Computed values

According to vdW-DF2, Ge2Si(100) surface (space group I-4m2, #119) (6.0-Å-thick slab passivated with hydrogen) (remark: doubtful: it includes the strain energy of another functional's geometry) has a γ (relative to bulk and molecular H2) of 0.199 J m-2.